First-principles data

Within r2SCAN, hexagonal AgCa₃Ga₃Sn₂ (#189) is found to have a number of electrons in occupied 4d states per Ag atom of 9.7, a band center ε_4d − EF of occupied Ag states of -5.29 eV, a number of electrons in occupied 4s states per Ga atom of 1.3, a band center ε_4s − EF of occupied Ga states of -6.09 eV, a number of electrons in occupied 4p states per Ga atom of 2.5 and a band center ε_4p − EF of occupied Ga states of -2.88 eV. Within r2SCAN, orthorhombic AsFrH₂O₄ (#43) is found to have a number of electrons in occupied 2p states per O atom of 5.0 and a centroid of the occupied O 2p PDOS (E_VBM = 0) of -2.07 eV. Within r2SCAN, Rb2CaCeO4 (P2/m) is found to have a number of electrons in occupied 2p states per O atom of 5.0 and a centroid of the occupied O 2p PDOS (E_VBM = 0) of -1.20 eV. orthorhombic AuCdCsTe₂ (#67) was studied in r2SCAN+rVV10, where its number of electrons in occupied 5p states per Cs atom equals 6.0, its centroid of the occupied Cs 5p PDOS (E_VBM = 0) equals -8.70 eV, its number of electrons in occupied 4d states per Cd atom equals 10, its centroid of the occupied Cd 4d PDOS (E_VBM = 0) equals -8.28 eV, its number of electrons in occupied 5d states per Au atom equals 9.8 and its centroid of the occupied Au 5d PDOS (E_VBM = 0) equals -2.94 eV. NaHoP2O7 (P21/c) was studied in r2SCAN, where its number of electrons in occupied 5d states per Ho atom equals 1.1, its centroid of the occupied Ho 5d PDOS (E_VBM = 0) equals -3.27 eV, its number of electrons in occupied 3p states per P atom equals 1.1, its centroid of the occupied P 3p PDOS (E_VBM = 0) equals -4.83 eV, its number of electrons in occupied 2p states per O atom equals 5.0 and its centroid of the occupied O 2p PDOS (E_VBM = 0) equals -2.42 eV. Within r2SCAN, La3IrIn3Sn2 (P-62m) is found to have a number of electrons in occupied 5p states per Sn atom of 2.8 and a band center ε_5p − EF of occupied Sn states of -2.32 eV. Within r2SCAN, tetragonal As₄Au₃PdSr₂ (#115) is found to have a number of electrons in occupied 4p states per As atom of 3.9 and a band center ε_4p − EF of occupied As states of -3.71 eV. Y2RhPt3Ga4 (P-4m2) was studied in r2SCAN, where its number of electrons in occupied 4d states per Y atom equals 1.8, its band center ε_4d − EF of occupied Y states equals -2.77 eV, its number of electrons in occupied 4d states per Rh atom equals 8.4, its band center ε_4d − EF of occupied Rh states equals -2.52 eV, its number of electrons in occupied 5d states per Pt atom equals 8.9 and its band center ε_5d − EF of occupied Pt states equals -3.82 eV. triclinic C₁₂H₁₂ClCuN₄O₄S₄ (#2) was studied in r2SCAN+rVV10, where its number of electrons in occupied 3p states per Cl atom equals 1.4 and its centroid of the occupied Cl 3p PDOS (E_VBM = 0) equals -8.32 eV. tetragonal GaLa₃Pd₁₂ (#123) was studied in r2SCAN, where its number of electrons in occupied 5d states per La atom equals 2.2, its band center ε_5d − EF of occupied La states equals -2.93 eV, its number of electrons in occupied 4f states per La atom equals 0.3, its band center ε_4f − EF of occupied La states equals -2.41 eV, its number of electrons in occupied 4d states per Pd atom equals 9.3 and its band center ε_4d − EF of occupied Pd states equals -2.64 eV. tetragonal CuGe₂IrLa (#119) was studied in r2SCAN, where its number of electrons in occupied 5d states per La atom equals 2.2, its band center ε_5d − EF of occupied La states equals -2.70 eV, its number of electrons in occupied 4f states per La atom equals 0.2, its band center ε_4f − EF of occupied La states equals -2.02 eV, its number of electrons in occupied 5d states per Ir atom equals 8.1 and its band center ε_5d − EF of occupied Ir states equals -2.92 eV. NiMnTe2 (P21/c) was studied in r2SCAN+rVV10, where its number of electrons in occupied 5p states per Te atom equals 4.4 and its band center ε_5p − EF of occupied Te states equals -3.41 eV.